First-principles data

When Ba2CaHf2ZrO9 [Amm2] is calculated with r2SCAN (remark: doubtful: it includes the strain energy of another functional's geometry), the mixing energy relative to Ba2CaHf3O9 and Ba2CaZr3O9 in the Amm2 structure is 0.962 meV per atom.